r2SCAN+rVV10 run on BiGaAlSe4 in P4/nnc finished: isochoric specific heat at 298 K = 0.263 J/(g K)
DFT-r2SCAN run on SrRu2P2 in I4/mmm finished: highest mode slope = 3.0 cm-1/GPa, highest mode Gruneisen parameter = 0.64, least Gruneisen parameter of modes from 50 cm-1 = 0.42, bulk modulus = 83 GPa